In2CuS4 [#141], substitutional Ge impurity at the In site (Ge_In), 1-in-8 replacement by PBEsol -> lattice parameter a 7.346 angstrom, c-axis lattice parameter 10.39 angstrom, avg. dopant–NN distance (6 neighbors) 2.454 angstrom, ΔV_atom/V_atom -1.532 %